Computed values

O vacancy near the amorphous La2O3/amorphous SiO2 interface, z = 1.5 Å into a-La2O3 (z = 0 at interface 2), bonding neighbors: 4 La by HISS (remark: one site in one model; a nearby site is lower; a lower state of another sort isn't counted; not converged with the cell's size; the same calculation in HSE06 missed its lab check) → transition level above valence band of amorphous La2O3 (+1/0) 4.10 eV